First-principles data

Q: What does mBEEF give for the neutral Mn self-interstitial in Na2MnSiO4 (Pc) (32-atom simulation cell, with respect to the elemental phases) (remark: doubtful: it includes the strain energy of another functional's geometry)?
A: The formation enthalpy is 4.9 eV.

Task: estimate the DFT-HSE06 result for a neutral Ge-on-Al antisite in Y3IrAl3SnGe (P3) (27-atom simulation cell, with respect to the elemental phases) (remark: doubtful: it includes the strain energy of another functional's geometry).
Answer: formation enthalpy 0.9 eV

Q: What does DFT-HSE06 give for a neutral Si-site vacancy in YbRu2Si2 (I4/mmm) (25-atom simulation cell, with respect to the elemental phases) (remark: doubtful: it includes the strain energy of another functional's geometry)?
A: The formation enthalpy is 5.1 eV.

Task: estimate the optB88-vdW result for a neutral O-site vacancy (next to 1 Al and 2 Nb) in AlNbO4 (P2_12_12) (24-atom simulation cell, with respect to the elemental phases).
Answer: formation enthalpy 6.7 eV

Task: estimate the DFT (LDA) result for a neutral Ga vacancy (next to 3 As and 1 P) in In2GaPAs2 (P3m1) (48-atom cell, from the pure elements) (remark: doubtful: it includes the strain energy of another functional's geometry).
Answer: formation enthalpy 3.6 eV

Task: estimate the DFT-r2SCAN result for a neutral H-site vacancy (site 1 of 2) in hilgardite-1A (Ca2H2B5O10Cl) (40-atom simulation cell, with respect to the elemental phases).
Answer: formation enthalpy 2.9 eV

Task: estimate the DFT-HSE06 result for a neutral Al-site vacancy (site 2 of 3) in FeIr4Al3 (P4/mmm) (32-atom simulation cell, with respect to the elemental phases) (remark: doubtful: it includes the strain energy of another functional's geometry).
Answer: formation enthalpy 2.8 eV

Q: What does WC give for a neutral Al-on-Ga antisite (site 3 of 6) in ordered Ga0.75Al0.25As (P3m1) (48-atom simulation cell, with respect to the elemental phases) (remark: doubtful: it includes the strain energy of another functional's geometry)?
A: The formation enthalpy is -0.3 eV.

Q: What does DFT-r2SCAN give for a neutral In-site vacancy in Ni4AgIn (F-43m) (24-atom simulation cell, with respect to the elemental phases) (remark: not the ground state; doubtful)?
A: The formation enthalpy is 2.6 eV.

Q: What does PET-OMat-S (machine-learned potential) give for a neutral Ni-site vacancy (site 5 of 6) in ordered PtNi3Ge1.5Si2.5 (Pm) (32-atom simulation cell, with respect to the elemental phases)?
A: The formation enthalpy is 1.6 eV.

Task: estimate the DFT-HSE06 result for a neutral Si-site vacancy (next to 1 Si, 5 Ta and 3 Zr) in Zr2Ta3Si4 (P2_1/c) (36-atom simulation cell, with respect to the elemental phases) (remark: doubtful: it includes the strain energy of another functional's geometry).
Answer: formation enthalpy 2.9 eV

Q: What does SevenNet-l3i5 (machine-learned potential) give for a neutral Pd-site vacancy in L11 PdAg (R-3m) (Pd-rich environment, 32 atoms per supercell)?
A: The formation enthalpy is 1.3 eV.

Task: estimate the DFT-r2SCAN result for a neutral Ga-site vacancy (site 3 of 5) in Ca2Ga7Ge (P-4m2) (30-atom simulation cell, with respect to the elemental phases).
Answer: formation enthalpy 0.4 eV

Task: estimate the PBEsol+D3 result for a neutral Cl-site vacancy (next to 3 Cd) in a sheet of MgCd2Cl6 (27-atom simulation cell, with respect to the elemental phases) (remark: doubtful: it includes the strain energy of another functional's geometry).
Answer: formation enthalpy 3.8 eV

Task: estimate the MACE-MPA-0 (machine-learned potential) result for a neutral N vacancy (site 4 of 4) in Ti4Nb3N7 (C2/m) (42-atom cell, from the pure elements).
Answer: formation enthalpy 1.8 eV

Task: estimate the DFT-PBEsol result for a neutral Ir-site vacancy in RuIrO4 (Cmmm) (24-atom simulation cell, with respect to the elemental phases).
Answer: formation enthalpy 2.8 eV

Q: What does DFT-PBEsol give for a neutral N-site vacancy (site 6 of 6) in ScAl2N3 (P3m1) (48-atom simulation cell, with respect to the elemental phases)?
A: The formation enthalpy is 5.4 eV.

Task: estimate the DFT-r2SCAN result for a neutral Ir-on-Al antisite in Mo3IrPtAl3 (R3) (32-atom simulation cell, with respect to the elemental phases).
Answer: formation enthalpy 0.3 eV

Q: What does MACE-MPA-0 (machine-learned potential) give for a neutral Nb vacancy (site 2 of 2) in HfNb2TiO8 (Pm) (24-atom cell, from the pure elements)?
A: The formation enthalpy is 4.3 eV.

Q: What does DFT-HSE06 give for a neutral Br-on-Pb antisite (site 2 of 2) in ordered K0.5Na0.5PbBr3 (R3) (30-atom simulation cell, with respect to the elemental phases) (remark: doubtful: it includes the strain energy of another functional's geometry)?
A: The formation enthalpy is 4.4 eV.

Q: What does MACE-MPA-0 (machine-learned potential) give for a neutral Ni-site vacancy in Sr3Ni4Sb4 (I-42m) (33-atom simulation cell, with respect to the elemental phases)?
A: The formation enthalpy is 0.6 eV.

Q: What does DFT-HSE06 give for a neutral Al-on-Y antisite in MgYScAl (F-43m) (32-atom cell, from the pure elements) (remark: doubtful: it includes the strain energy of another functional's geometry)?
A: The formation enthalpy is 1.1 eV.

Q: What does DFT-PBEsol give for a neutral Ag-on-Pd antisite in Pd3Au3Ag (P6_3/m) (28-atom simulation cell, with respect to the elemental phases)?
A: The formation enthalpy is -0.2 eV.

Q: What does DFT-r2SCAN give for a neutral O-site vacancy (next to 1 Si and 2 Ti) in HfTi2SiO8 (P2) (24-atom simulation cell, with respect to the elemental phases)?
A: The formation enthalpy is 6.0 eV.